Within HSE06, a Si atom occupying a Ge lattice site (Si_Ge) in Fe2Pt5Ge (iron platinum germanide) (Pbam, orthorhombic) (substituted fraction x = 1/4) is found to have a density of states within about 0.4 eV of the Fermi level of 0.214 states/eV per atom, a net spin moment of the cell of 0.000 μB and a largest spin moment on one atom of 3.593 μB.

Within HSE06, a neutral Ge-on-Al antisite defect (Ge_Al) (11-fold site) in PdAl6Ge2 (palladium aluminum germanide) (P31m, trigonal) (periodic cell with 27 atoms) is found to have a density of states within about 0.4 eV of the Fermi level of 0.265 states/eV per atom.

Within PBEsol, an In atom occupying a Ge lattice site (In_Ge) in Sr2Ir2GaGe (strontium iridium gallium germanide) (P4mm, tetragonal) (substituted fraction x = 1/4) is found to have a density of states within about 0.4 eV of the Fermi level of 0.460 states/eV per atom.

Within r2SCAN, neutral interstitial O (O_i) in Ba6Bi3O2 (barium bismuth oxide) (I4/mmm, tetragonal) (periodic cell with 33 atoms) is found to have a density of states within about 0.4 eV of the Fermi level of 0.646 states/eV per atom.

the Ca-Pt-Al compound Ca2PtAl3 (R-3m, rhombohedral) was studied in HSE06, where its density of states within about 0.4 eV of the Fermi level equals 0.355 states/eV per atom.

Within r2SCAN, SrTcO3 (strontium technetium oxide) (Imma, orthorhombic) is found to have a density of states within about 0.4 eV of the Fermi level of 0.642 states/eV per atom.

Within PBEsol, Ga substituting for Si in TaMn2Si (Fm-3m) (1 in 8) is found to have a density of states within about 0.4 eV of the Fermi level of 0.839 states/eV per atom, a spin polarisation near the Fermi level of -47.75 %, a net spin moment of the cell of 8.618 μB and a largest spin moment on one atom of 0.618 μB.

Within PBEsol, a neutral Y vacancy (next to 7 Au, 1 Sn and 6 Y) in Y6Au5Sn (Cmmm) (36-atom cell) is found to have a density of states within about 0.4 eV of the Fermi level of 0.628 states/eV per atom.

Within r2SCAN, a neutral Zn vacancy defect (v_Zn) in Sr-Ir-Zn compound SrIr2Zn (R-3m, rhombohedral) (periodic cell with 32 atoms) is found to have a density of states within about 0.4 eV of the Fermi level of 0.731 states/eV per atom.

Within PBEsol, a Sb atom occupying a Sn lattice site (Sb_Sn) (4-fold site) in Mg-Ir-Sn compound MgIr2Sn2 (P2/c, monoclinic) (substituted fraction x = 1/12) is found to have a density of states within about 0.4 eV of the Fermi level of 0.417 states/eV per atom.

Within r²SCAN-L, a Hf atom occupying a Ca lattice site (Hf_Ca) in Ca-Pd-Bi compound CaPd4Bi2 (P42/mnm, tetragonal) (substituted fraction x = 1/4) is found to have a density of states within about 0.4 eV of the Fermi level of 0.523 states/eV per atom.

Hf2TiTe9 (hafnium titanium telluride) (P-1, triclinic) was studied in HSE12s, where its density of states within about 0.4 eV of the Fermi level equals 0.266 states/eV per atom.